First-principles data

crystal & space group & system & theory & result \\
\hline
Cd2ZnSe3 & No. 44 & - & r2SCAN & ρ_calc 5.48 g/cc; formation energy ΔE_cp relative to the most competing phases 9 meV/atom; E_coh 2.65 eV atom⁻¹ \\
K2Se2O7 & No. 15 & (110) surface & r2SCAN+rVV10 & surface formation energy 0.34 J m⁻² \\
Ir3Sn4 & No. 62 & (100) surface & r2SCAN & surface formation energy 0.90 J m⁻² \\
PrPt5 & No. 191 & (20-21) surface & r2SCAN & E_vac − E_F 4.39 eV \\